PBEsol run on rhombohedral Ti2Ni2SiGe in R3m, 1/1 superlattice (remark: doubtful) finished: hole mass (harmonic mean over directions) = 0.963 m_e
WC run on MnFeCo4Ni2 in P3m1, 1 + 1 superlattice finished: density of states within about 0.4 eV of the Fermi level = 1.159 states/eV per atom, spin polarisation near the Fermi level = -27.11 %, largest spin moment on one atom = 2.325 μB
PBE+D3(BJ) run on HfSTe, sheet, two layers, turned 180°, S over Hf finished: work function = 5.25 eV
PBE+rVV10L run on trigonal NbWTa2S3Te3Se2 in P3m1, 1/1 superlattice finished: density of states within about 0.4 eV of the Fermi level = 0.633 states/eV per atom
rev-vdW-DF2 run on LuTlPI, 2D slab, bilayer, 180° twist, Tl on top of Lu finished: lattice constant a = 4.052 Å, mean distance to the nearest neighbour = 2.862 Å, height between the outermost atoms = 13.80 Å, spacing of the two layers' centres = 8.600 Å
EAM (force field) run on CoCu in P4/nmm, 2 + 2 superlattice finished: bulk modulus = 136 GPa
LDA run on tetragonal RbKCl2 in P4/mmm, 1/1 superlattice finished: shear modulus (Hill average) = 15.30 GPa, Young's modulus (Hill average) = 38.82 GPa, Poisson's ratio (Hill average) = 0.269, longitudinal speed of sound in a polycrystal = 3.901 km/s, transverse speed of sound in a polycrystal = 2.195 km/s, elastic Debye temperature = 246.8 K [observed: K0.5Rb0.5Cl (alloy, rock salt, Fm-3m): shear modulus = 8.34 GPa (300 K, Hill average from single-crystal constants, resonance), Poisson's ratio = 0.288 (300 K, Hill average from single-crystal constants, resonance), longitudinal speed of sound = 3.393 km/s (300 K, Hill average from single-crystal constants, resonance), transverse speed of sound = 1.851 km/s (300 K, Hill average from single-crystal constants, resonance), Debye temperature = 191 K (300 K, from elastic constants, Hill average from single-crystal constants, resonance)]
PBEsol run on trigonal MnCdSn2N2P2 in P3m1, 2/2 superlattice finished: calculated band gap = 0.00 eV
PBE run on orthorhombic La2MnCoSiGe in Pmm2, 1/1 superlattice finished: net moment = 0.11 μB per atom
PBE+D3(BJ) run on MoSTe, 2D slab, bilayer, 180° twist, S on top of Te (remark: doubtful) finished: electron affinity = 3.29 eV
PBE+D4 run on tetragonal CuAuAgIn in P4/mmm, 1/1 superlattice finished: density of states within about 0.4 eV of the Fermi level = 0.278 states/eV per atom
PBEsol run on rhombohedral CuRh in R-3m, 2/2 superlattice finished: density = 10.94 g/cm³, mean distance to the nearest neighbour = 2.557 Å, lattice constant a = 2.634 Å, lattice constant c = 25.22 Å, mean distance from Rh to its 12 nearest neighbours = 2.633 Å, mean distance from Cu to its 12 nearest neighbours = 2.596 Å